First-principles data

With DD-RSH-CAM with spin-orbit coupling, we obtain for Tl₃PO₄ (thallium(I) orthophosphate) (space group #173) a theoretical band-gap energy of 3.66 eV.
With r2SCAN+rVV10, we obtain for Li₂PdCl₅ (space group #12) a ρ of 3.05 g cm⁻³, an atomization energy per atom of 3.16 eV per atom and an electronic DOS g(EF) of 0.07 per eV per atom.
With Boltzmann equation in r2SCAN, we obtain for ThNF (thorium nitride fluoride) (space group #129) (temperature: 300) a BTE-calculated mean phonon thermal conductivity κph at room temperature using the r²SCAN functional of 7.50 W/(m·K).
With HSE06 hybrid DFT, we obtain for Na₃LuTiO₅ (space group #5) (remark: without LO-TO splitting) a highest optical phonon frequency at Γ of 665 cm^-1.
Calculations on In₂GaAlSe₆ (space group #6) with r2SCAN+rVV10 yield an enthalpy of formation of -0.74 eV per atom.
Calculations on Pt₃Hg₂Pb (space group #191) with r2SCAN meta-GGA yield a ρ of 15.46 g cm⁻³, an atomization energy per atom of 3.63 eV per atom and an electronic DOS g(EF) of 0.264 per eV per atom.
Calculations on Th3Pd4 (space group R-3) with r2SCAN meta-GGA yield a total magnetic moment per atom of 0.00 μB per atom.
Calculations on CaPdSn (space group #216) with r2SCAN, for the best-conducting or the mean polarisation yield a first plasmon energy Ep (best-conducting or mean polarisation) of 11.78 eV.